We ran HSE06 on LaPtGe3 [I4mm] (+3% uniaxial strain along [001]) (remark: without LO-TO splitting) and found that its ω_max(Γ) is 235 cm^-1.
When SrMg2Sn2 [I4/mmm] (-1.2% uniaxial strain along [110]) is calculated with MACE-MPA-0 (machine-learned potential), the mean atomic volume is 28 A^3/atom.
When ordered Ca5Mg0.5Cd0.5 [No. 139] is calculated with r2SCAN (remark: without LO-TO splitting), the ω_max(Γ) is 206 cm^-1.
When In3Al2P2As3 [No. 44] (+4.5% shear strain between [100] and [001]) is calculated with MS0, the strain energy per atom is 7.491 meV per atom and the shear stress component is 2.192 GPa.